crystal	symmetry	theory	result
tetragonal Sr4As2O	I4mm	DD-RSH-CAM+SOC	calculated Eg 1.94 eV
rhombohedral ScGaF6	R-3	HSE06	calculated minimum direct band gap 9.294 eV